Ag2SrLi2P2 (R-3m), sulfur-for-phosphorus substitution (S_P), sublattice concentration 1/8; r2SCAN+SOC; density of states N(E) averaged over approximately EF ± 0.4 eV 0.137 states/eV per atom
Zr5Ge3O (P6_3/mcm), neutral oxygen-site vacancy (V_O), 36 atoms per supercell; LDA; density of states N(E) averaged over approximately EF ± 0.4 eV 0.465 states/eV per atom
PtNi5 (P4/mmm), (101) surface, 12.5 Å film; PBEsol; density of states N(E) averaged over approximately EF ± 0.2 eV 1.663 states/eV per atom; electron spin polarization in an energy window around EF -73.93 %; largest atomic spin magnetic moment 0.827 Bohr magnetons
Ti2CoGa3 (P63/mmc), (10-10) surface, 13.0 Å film; HISS; calculated bandgap energy 0.0 eV
RhIr27Ti4 (Cmmm); optB86b-vdW; density of states N(E) averaged over approximately EF ± 0.4 eV 0.774 states/eV per atom
Ni3W (P6_3/mmc), (0001) surface plane, t_film = 4.2 Å; r2SCAN; density of states N(E) averaged over approximately EF ± 0.2 eV 0.681 states/eV per atom
V11Fe (Immm), (001) surface, 6.2 Å film; PBEsol; density of states N(E) averaged over approximately EF ± 0.2 eV 1.554 states/eV per atom
L11 CuPt, aluminum-for-copper substitution (Al_Cu), sublattice concentration 1/16; r2SCAN; density of states N(E) averaged over approximately EF ± 0.4 eV 0.460 states/eV per atom
CdMgTeS (Cm); vdW-DF-cx; electron effective mass 0.16 mₑ
Ga4In2As5Sb (Pm), neutral arsenic-site vacancy (V_As) (site 4 of 5), 48-atom supercell, referenced to the pure elements; r2SCAN (remark: doubtful); defect formation enthalpy ΔHf 2.9 eV
GaFeCr2N (P4/mmm); PBEsol; density of states N(E) averaged over approximately EF ± 0.4 eV 0.930 states/eV per atom; electron spin polarization in an energy window around EF -8.78 %; largest atomic spin magnetic moment 1.202 Bohr magnetons
WTa2Se4Te2 (P3m1), neutral selenium-site vacancy (V_Se) (site 3 of 4), 36 atoms per supercell; rVV10 (remark: doubtful: the cell isn't fully relaxed); density of states N(E) averaged over approximately EF ± 0.4 eV 0.486 states/eV per atom